Calculations on a nearest-neighbor Si$_\text{Ge}$–V$_\text{Ge}$ pair in rutile GeO$_{2}$ (charge -3, spin 1/2, about C1 symmetry, nucleus: Ge with 6 O at 1.74 to 1.95 Å, 1.93 Å from the atom with the most spin) with HSE06 yield a C$_{Q}$(⁷³Ge) of 42.0 MHz, an electric field gradient asymmetry parameter of 0.10, a Voronoi atomic spin population ρ of -0.006 electrons, a PAW-sphere s spin population of the atom of -0.003 electrons, a p-orbital spin population in the atom's PAW sphere of -0.007 electrons and a d-orbital spin population in the atom's PAW sphere of -0.001 electrons.